{"compound": "AgNi2Ga", "space_group": "P4/mmm", "system": "on the lattice of PdNi2Ga", "method": "r2SCAN meta-GGA", "nearest-neighbor distance averaged over all atoms [angstrom]": 2.580, "Ag-site bond length averaged over the 12 nearest neighbours [angstrom]": 2.595}